First-principles data

According to revPBE, Zn2SSe (P-4m2) has a lowest optical phonon at the zone centre (negative if imaginary) of 69.25 cm⁻¹.